First-principles data

compound  case  method  ionisation energy [eV]
GaSe  freestanding sheet, 2L, θ = 180°, Se-over-hollow registry  PBEsol+D3(BJ)  5.39